DFT results

Q: What does optB86b-vdW give for PbBaSb2 [P4/mmm, tetragonal]?
A: The ΔEf is -0.5 eV atom⁻¹.

Q: What does DFT (r2SCAN) give for Mn4Nd6P4O7 [P-4m2, tetragonal]?
A: The ΔEf is -2.5 eV atom⁻¹.

Task: estimate the r2SCAN+rVV10 result for LiCsF2 [C2/c, monoclinic].
Answer: ΔEf -3.1 eV atom⁻¹

Task: estimate the r2SCAN+rVV10 result for Cu5CaAs3 [Cmcm, orthorhombic].
Answer: ΔEf -0.3 eV atom⁻¹